Computed values

β-gallium(III) oxide (space group C2/m), Ga-site Hg (Hg_Ga), charge -1, on the Ga site with 6 O at 1.94 to 2.07 Å; r2SCAN (remark: such values missed their lab check, which had only other elements); mean initial-state Ga 2p binding energy shift of 2 atoms at 3.1 Å from the defect centre, relative to the pristine crystal: -0.50 eV; mean initial-state Ga 2p binding energy shift of 2 atoms at 3.2 Å from the defect centre, relative to the pristine crystal: -0.30 eV; average initial-state Ga 2p core-level shift (CLS, binding-energy scale) from pristine bulk for 2 atoms in the shell 3.3 Å from the defect center, lower in value of the shell's 2 environments: -0.45 eV; initial-state ΔEB(Ga 2p) w.r.t. perfect crystal (one atom at r = 3.3 Å from defect center, higher-valued of 2 site types at this r): -0.33 eV; Ga 2p binding energy shift relative to defect-free bulk in the initial-state approximation (single atom 3.4 Å from the defect centre): -0.44 eV